Calculated properties

GaInZnO4 in R3m, no. 160, substitutional Ca on the In site, ordered host, defect in charge state -1 by hybrid DFT (HSE06) → smallest eigenvalue of the on-site force-constant matrix of Ca 6.1 eV/Å², on-site force constant of Ca along the intermediate principal axis 12.9 eV/Å², Ca self-force constant along the stiffest principal axis 12.9 eV/Å²
gaseous Al(CH3CH(CH2)CH3)3, N2 bath gas at 100 Pa, reactant at 10 Pa by unimolecular rate theory on PBE0-D3(BJ) (remark: the same calculation in ωB97M-V missed its lab check on main-group rates) → log10 of the total rate of unimolecular breakdown in one step, in s⁻¹, at 100 °C -0.9, log10 of the total rate of unimolecular breakdown in one step, in s⁻¹, at 200 °C 2.2, log10 of the total rate of unimolecular breakdown in one step, in s⁻¹, at 300 °C 4.3, log10 of the total rate of unimolecular breakdown in one step, in s⁻¹, at 400 °C 5.7, temperature at which the total single-step unimolecular decomposition rate constant reaches 0.01 s⁻¹ 75 °C
the reaction CNCNC* → CNC* + CN* on Ni(111) by r2SCAN+rVV10//rev-vdW-DF2 (remark: the same calculation in rev-vdW-DF2 missed its lab check) → activation energy (Ea) relative to the adsorbed reactant state 0.66 eV
Cu2O(100) with 5.6×10¹⁴ cm⁻² bridging OH (copper native oxide model), reaction O-H* + Ru(cymene)(chd) → O-Ru(cymene)(chd·H)* (Ru(cymene)(chd) = (1,3-cyclohexadiene)(p-cymene)ruthenium), 1.43 nm² of surface per supercell by r2SCAN+rVV10 (remark: this method missed its lab check on barriers; a lower path may exist) → apparent barrier (transition state vs. separated reactants) -0.01 eV
reaction MoOCl4(g) + 11/4 SiH3CH3(g) → MoSi2(s) + 3/4 SiCl4(g) + CO(g) + 17/4 H2(g) + 7/4 CH4(g) + HCl(g) by ωB97M(2) with measured sublimation enthalpies and rev-vdW-DF2's formation energy of the solid (remark: the same calculation in ωB97M-V missed its lab check) → 298 K reaction enthalpy -2.90 eV
the aqueous conversion of [Co(C2H8N2)(H2O)4]³⁺ (octahedral, singlet, ligand bound by 2 amine N) to [Co(C2H9N2)(OH)(H2O)4]³⁺ (octahedral, singlet, ligand bound by 1 amine N, protonated at amine N), balanced by liquid water; ligand, in any protonation state: ethylenediamine by ωB97M-V/SMD//B3LYP-D4 with no outer waters (remark: not checked against measurements) → ΔG⦵ at 25 °C 38.4 kJ mol⁻¹
LiAl3 in Pm-3m, no. 221, Al-on-Li antisite by r2SCAN + dilute-defect thermodynamics (remark: not checked against measurements) → effective defect formation energy E_f,eff from the local Arrhenius slope of concentration at 300 °C, stoichiometric compound 0.27 eV, apparent activation energy of defect formation at 300 °C for a 0.2 at.% Al excess 0.17 eV, apparent activation energy of defect formation at 300 °C for a 0.2 at.% Li excess 0.38 eV
product complex of the gas-phase reaction Hf(CH3O)3Cp + Si(OH)2(OSiH3)2 → Hf(OSi(OH)(OSiH3)2)(CH3O)2Cp + CH3OH, singlet; second reactant: a molecular model of a geminal silanol; surface modeled: silica by ωB97X-D3(BJ) → Hf-O internuclear distance for the bond broken in going from reactants to products 2.39 angstrom, Hf-O MBO (bond broken on reaction) 0.36, H-O internuclear distance for the bond broken in going from reactants to products 3.33 angstrom, H-O MBO (bond broken on reaction) 0.00, Hf-O internuclear distance for the bond formed in going from reactants to products 2.00 angstrom, Hf-O Mayer bond order (bond formed by the reaction) 0.84
Ru(0001), with a quarter layer of O in hcp hollows (2×2), O atom (bonded to C, and to Ru of the surface; accepting an H bond from O) of intact adsorbed acetylacetone (enol), coverage 0.99 per nm² by r2SCAN+rVV10 → d_O-C 1.27 angstrom, length of the O-Ru bond to the substrate 2.17 angstrom, acceptor···H separation in the H bond accepted from O–H 1.89 angstrom, vertical position with respect to the top non-H surface atom prior to adsorption 1.0 angstrom
CCCCC* decomposition to CCC* + C2* on an Al-terminated γ-TiAl(110) slab by RPBE//rev-vdW-DF2 (remark: not checked against measurements) → reaction energy with each species adsorbed separately 0.25 eV
amorphous Si3N4 surface with 4.3 NH2 nm⁻² and 4.3 NH nm⁻², reaction [C2H3O2]* + Mo(PhEt)2 → [C2H3O2]Mo(PhEt)* + PhEt (Mo(PhEt)2 = bis(ethylbenzene)molybdenum) at a full inhibitor layer of acetic acid (bound by AcOH + NH2* → C2H3O2* + NH3; 4.3 per nm²), 1.16 nm² of surface per supercell by rev-vdW-DF2//r2SCAN+rVV10 (remark: not checked against measurements; its edge-sharing tetrahedra may be unusually reactive; one patch of a glass that a learned potential made; the slab has a lower form) → reaction energy from the separated reactants to the adsorbed products 0.88 eV, reaction energy from the separated reactants to the separated products 0.45 eV
dehydrated amorphous SiO2 with strained, exposed Si sites and 1.4 free OH/nm², O atom (bonded to C, and to Si of the surface) of intact adsorbed EtCOOH, adsorption density 0.69 nm⁻² by HSE06 ΔSCF on r2SCAN+rVV10 geometries (remark: its lab check passed, but had no case like this; one small patch, and a learned potential made the glass; the surface is metastable, as it has a lower form; at best metastable, as a reacted form is lower) → O 1s core-level binding energy (CLBE, from the surface's pre-adsorption vacuum level, aligned to one measured peak) 539.74 eV, oxygen 1s core-electron binding energy shift (ΔCEBE) from the same level in the substrate 1.58 eV
VN in P-6m2, no. 187, H interstitial, ground-state configuration, H adjacent to 3 V and 6 N, H2 gas as the H reservoir by DFT (r2SCAN) (remark: not checked against measurements) → E_sol (no ZPE) 0.91 eV, E_sol (with ZPE) 1.07 eV
HBr on clean GaN(10-10), molecular adsorbate, areal density 1.01 nm⁻² by RPBE-D3//r2SCAN+rVV10 (remark: not checked against measurements; at best metastable, as a reacted form is lower in r2SCAN+rVV10) → adsorption energy, defined as E(adsorbate/surface) − E(surface) − E(free adsorbate) -0.54 eV
ZB InP, In self-interstitial, charge +3, atom: In with 4 P at 2.58 Å and 6 In at 3.17 Å, part of the defect by r2SCAN ΔSCF (remark: such values missed their lab check, which had only other elements; one k-point can split like atoms by about 0.3 eV) → In 3d BE shift due to initial-state effects, relative to the perfect lattice 1.71 eV
amorphous indium gallium zinc oxide with an atomic ratio of In:Ga:Zn = 2:3:1, O atom (bonded to 1 Ga and 3 Zn; 2.95 Å from the defect) at interstitial H (charge +1; as a hydroxyl; nearest metals Ga at 2.4 Å, In at 2.4 Å, Zn at 2.5 Å, Ga at 2.6 Å and Ga at 2.9 Å) by HSE06 on r2SCAN geometries (remark: such values missed their lab check; a learned potential made the glass) → ¹⁷O NMR quadrupolar coupling parameter C_Q -2.24 MHz
W (110), bare, reaction HfCp2Me2 → Hf(C5H5)2Me* + Me* (HfCp2Me2 = bis(cyclopentadienyl)dimethylhafnium) at a full inhibitor layer of (dimethylamino)trimethylsilane (bound by SiMe3(NMe2) → SiC5H14N* + ½ H2; 2.0 per nm²), 1.48 nm² of surface per supercell by r2SCAN+rVV10 (remark: the inhibitors move aside, over an unknown barrier) → q_Bader of the reacting W atom at the transition state -0.03 e, q_Bader of the reacting Hf atom at the transition state 2.03 e, q_Bader of the reacting C atom at the transition state -0.41 e
gaseous SbH2(SiMe3), name: dihydrido(trimethylsilyl)antimony by B2GP-PLYP-D3(BJ)//ωB97X-D3(BJ) (remark: not checked against measurements) → vertical IE 8.46 eV, IP_ad 7.80 eV
Rh(EtCp)(cod) adsorbed on Rh(111), cod: 1,5-cyclooctadiene by rev-vdW-DF2 (remark: this method missed its lab check on binding energies) → harmonic ΔG_ads at 200 °C, 10 Pa -0.23 eV, harmonic ΔG_ads at 300 °C, 10 Pa 0.05 eV, harmonic ΔG_ads at 400 °C, 10 Pa 0.32 eV
the gas-phase protolysis NbCl5 + HCOOH → Nb(HCOO)Cl4 + HCl by collision-limit rate theory on ωB97M-V//ωB97X-D3(BJ) (remark: this method missed its lab check on rates; no saddle was found, and the real rate may be far lower; a second search found a slower path, over a saddle) → upper-bound log₁₀[k∞(100 °C)/(cm³ molec⁻¹ s⁻¹)] -9.5, upper-bound log₁₀[k∞(200 °C)/(cm³ molec⁻¹ s⁻¹)] -9.4, upper-bound log₁₀[k∞(300 °C)/(cm³ molec⁻¹ s⁻¹)] -9.4, upper-bound log₁₀[k∞(400 °C)/(cm³ molec⁻¹ s⁻¹)] -9.5
dissociation of an isolated RuO2H molecule into RuO2 and H⁻ upon capture of a free electron by r2SCAN-D4//ωB97X-D3(BJ) (remark: not checked against measurements) → minimum energy thermochemically required for the reaction at 0 K 2.38 eV
the 180° domain wall on (11-20) in wurtzite ZnO, the armchair inversion boundary, at +3% biaxial strain across the polar axis by r2SCAN+rVV10 (remark: not checked against measurements; small changes of the gap are unreliable) → computed band gap (of a single domain, on the supercell's k-mesh) 1.2 eV, computed band gap (with the walls, on the supercell's k-mesh) 1.2 eV, upward shift of the valence band top from its single-domain position 0.02 eV, ΔEc relative to a single domain 0.01 eV
aqueous [Ti(C6H4NO2)(OH)3(H2O)], octahedral, singlet, ligand bound by 1 carboxyl O and 1 ring N; ligand, in any protonation state: picolinate by B3LYP-D4/C-PCM with 12 explicit outer waters → dav(Ti–O_carboxyl) 2.034 angstrom, average Ti–N bond distance to the ligand ring 2.273 angstrom, average Ti–OH bond length 1.845 angstrom, mean titanium–oxygen distance for inner-sphere water ligands 2.217 angstrom, number of hydrogen bonds donated to outer-sphere water molecules 5, total number of HBs accepted from the outer solvating waters 5
Fe adatom on free-standing single-layer 1H-MoS2 containing three empty S columns about one ring, at the site where it adsorbs by r2SCAN+rVV10 → Bader charge of Fe 0.29 e, Hirshfeld spin population of Fe, N↑ − N↓ 3.15 μB, spin moment of the whole cell (N↑ − N↓) 4 μB, d_min(Fe–Mo) 2.46 angstrom
Al7InN8 in Cm, no. 8, substitutional K on the In site, ordered alloy by hybrid DFT (HSE06) (remark: this charge state isn't settled) → d_min(K–N), q = +2 2.31 angstrom, off-center distance of the K dopant, charge state +2 0.03 angstrom, d_min(K–N), q = +1 2.30 angstrom, off-center distance of the K dopant, charge state +1 0.10 angstrom, d_min(K–N), q = -1 2.26 angstrom, off-center distance of the K dopant, charge state -1 0.23 angstrom
bixbyite In2O3 in Ia-3, no. 206, defect pair of the In vacancy and substitutional Ga on the In site, charge 0, spin 1/2, on the In site with 6 O at a mean 2.19 Å and the In site with 6 O at a mean 2.19 Å, about C1 symmetry, nucleus: O with 1 O at 1.31 Å and 2 In at 2.44 to 2.47 Å, 1.31 Å from the atom with the most spin by PBEsol on HSE06 geometries (remark: the sign means little, as η is near 1) → e²qQ/h for ¹⁷O -13.4 MHz
amorphous indium gallium zinc oxide with an atomic ratio of In:Ga:Zn = 1:3:6, O atom (bonded to 1 In and 3 Zn at 1.92 to 2.13 Å), pristine, quenched model 4 by DFT (r2SCAN) (remark: such values missed their lab check; a learned potential made the glass) → ¹⁷O NMR quadrupolar coupling parameter C_Q -3.24 MHz, ηQ 0.19
amorphous indium gallium zinc oxide with an atomic ratio of In:Ga:Zn = 5:1:3, O atom (bonded to 3 In and 1 Zn; 2.67 Å from the defect) at an O vacancy holding one H (charge -1; as H on metal; the missing O was bonded to 2 In, 1 Ga and 1 Zn; nearest metals Ga at 2.0 Å, In at 2.2 Å, In at 2.2 Å, Zn at 2.3 Å and In at 3.4 Å) by LAK on r2SCAN geometries (remark: such values missed their lab check; a learned potential made the glass; it may ionize in a larger cell; metals trap two of the electrons, and in HSE06 such forms are almost never as stable as charge +1) → ¹⁷O NMR quadrupolar coupling parameter C_Q -3.29 MHz
oxidation of the Ge–H bond in the SiGe cluster model GeH(SiH3)2–H by H2O2 in aqueous solution, etchant conc. 1 M, single-step oxidation, 3 added explicit H₂O by ωB97M-V/SMD//B3LYP-D4 (remark: this method missed its lab check; B3LYP-D4 and ωB97M-V disagree, so the saddle may be misplaced; probably too high, as this functional overestimates saddles with a long O-O bond; ωB97M-V's barriers for Ge and SiGe are far above those from measured etch rates) → gas-phase electronic energy term in the Gibbs free energy barrier ΔG‡ at 25 °C 90.0 kJ mol⁻¹, implicit solvation contribution to the free energy barrier at 25 °C 33.8 kJ mol⁻¹, ΔZPVE term in ΔG‡ (25 °C) -7.2 kJ mol⁻¹, thermal enthalpy contribution to ΔG‡ at 25 °C 1.8 kJ mol⁻¹, −TΔ‡S (25 °C) 45.3 kJ mol⁻¹
amorphous indium gallium zinc oxide with an atomic ratio of In:Ga:Zn = 2:1:1, In atom (neighbours O at 2.05, 2.15, 2.20 and 2.20 Å; H at 1.80 Å; nearest metal In at 3.28 Å; 1.8 Å from the defect) at interstitial H (charge -1; as H on metal; nearest metals In at 1.8 Å, Ga at 2.4 Å, In at 2.6 Å, In at 3.2 Å and Zn at 3.4 Å) by LAK ΔSCF on r2SCAN geometries (remark: not checked against measurements; a learned potential made the glass; usually not the lowest form at this charge; includes a lasting rearrangement of the glass; without the cell's charged background, about 0.2 eV higher per unit of positive charge) → core-electron binding energy shift ΔCEBE of In 3d from the In mean in the defect-free film -0.34 eV
adlayer of atomic H on Al/Cu-terminated θ-CuAl2(101), slab area 1.41 × 10⁻¹⁴ cm² per cell by rev-vdW-DF2 (remark: lies above a mixture of thinner and denser layers in rev-vdW-DF2) → work function Φ at 8.5 nm⁻² 4.32 eV, average Bader charge per adsorbate at a coverage of 8.5 nm⁻² -0.59 e
gas-phase dissociation Hguan → CH3CHNC(N(CH3)2)NHCH(CH3)2 + CH3, parent molecule: N,N'-diisopropyl-N'',N''-dimethylguanidine by PBE0-D3(BJ)//ωB97X-D3(BJ) (remark: not checked against measurements) → bond dissociation energy (BDE) at 0 K 3.06 eV